Crystal, Case, Functional, Remark, "Hydrogen binding energy with respect to interstitial H 5.0 Å into amorphous SiO2 (positive = bound), Fermi level at the conduction-band minimum of amorphous InGaZnO4 [eV]"
"near-interfacial V_O defect with one H atom added, a-SiO2 on a-InGaZnO4, model #2", "depth in a-SiO2 = 5.7 Å, relative to interface 2", r²SCAN, one site in one model; not checked against measurements, 1.72